First-principles data

formula & symmetry & system & method & remark & ionization potential [eV] \\
\hline
(1 1 0)-oriented TiRhAs surface & F-43m & thickness t = 8.2 Å & r²SCAN & - & 4.18 \\
Pb3S2I2 & - & (110)-oriented slab, thickness: approx. 12 Å, indexing: ordered cell, substitution: Sn for outermost Pb & HSEsol & - & 6.06 \\
Sr2AlGeP & P21/m & (010) surface, 4.2 Å film & HSE06 & - & 2.61 \\
(1 0 0)-oriented Pb2CdSeTe2 surface & Imm2 & thickness t = 8.7 Å & GGA-PBEsol & - & 4.62 \\
(0 1 0)-oriented CuNbO3 surface & P-1 & thickness t = 4.5 Å & HISS & - & 6.92 \\
(1 0 0)-oriented CsRbOsO4 surface & I-4 & thickness t = 13.2 Å & r²SCAN & - & 4.64 \\
(11-20)-oriented B4PAsSb2 surface & R3m & thickness t = 3.5 Å & GGA-PBEsol & - & 5.30 \\
(0 1 0)-oriented Cs2Cd2SPo2 surface & C2/m & thickness t = 7.1 Å & HSE06 & - & 4.75 \\
(1 0 0)-oriented Sr2MnTeO6 surface & I4/m & thickness t = 5.6 Å & HSE06 & not the ground state & 6.11 \\
GeSc2Te4 & I-4m2 & (100) surface, 5.8 Å film & HSE06 & - & 5.19 \\
Mg2Al2S2Se3 & P-3m1 & two-dimensional crystal, 1 layer thick & LDA & - & 4.86 \\
Al5P2As3 & C2 & (100) surface, 4.4 Å film & GGA-PBEsol & - & 4.80 \\
MgHgZn2S4 & R3m & (11-20) surface, 7.8 Å film & r²SCAN & - & 6.07 \\
magnesium tin nitride & - & (100)-oriented slab, film thickness ca. 9 Å, Miller–Bravais indices {10-10} in the hexagonal parent, Si substitution at the outermost Sn positions & GGA-PBEsol & - & 4.93 \\
NbSe2Cl2 & P-1 & two-dimensional crystal, 2 monolayers & HSE12 & - & 6.04 \\
(1 0 0)-oriented ordered InP0.5As0.5 surface & Pca2_1 & thickness t = 3.6 Å & GGA-PBEsol & - & 5.45 \\
W2MoS4Te2 & - & sheet & SCAN & doubtful & 4.82 \\
MgAl2GeN4 & I-42m & (100) surface, 11.3 Å film & HSE06 & - & 6.61 \\
SrMg2As2 & P-3m1 & (10-11) surface, 16.9 Å film & GGA-PBEsol & - & 3.85 \\
(1 0 0)-oriented BeAs2 surface & P2_1/c & thickness t = 8.4 Å & r²SCAN & - & 5.15 \\
(0 1 0)-oriented MgCdZnSe3 surface & Imm2 & thickness t = 4.2 Å & GGA-PBEsol & - & 5.92 \\
(11-20)-oriented ordered In0.4Ga0.6As0.2Sb0.8 surface & R3m & thickness t = 8.8 Å & SOGGA & - & 4.59 \\
(11-20)-oriented InAsF6 surface & R-3 & thickness t = 7.6 Å & GGA-PBEsol & - & 7.84 \\
(0 1 0)-oriented rubidium trichlorostannate surface & Amm2 & thickness t = 19.0 Å & PBEsol+D3 & doubtful: the cells may differ in a second way, such as a distortion that only some of them made, so their differences needn't come from the stated change & 5.07 \\